SiO2/Mo(211) interface with a thin melt-quenched SiO2 layer on bcc Mo, layer loading 39 atoms per square nanometre, mean of 2 model structures, 146 Å² cell in plane / DFT-r2SCAN (remark: a learned potential made the layer) / mean Mo-O nearest-neighbour distance for bonds between added atoms and the substrate: 2.16 Å / mean Mo-Si nearest-neighbour distance for bonds between added atoms and the substrate: 2.75 Å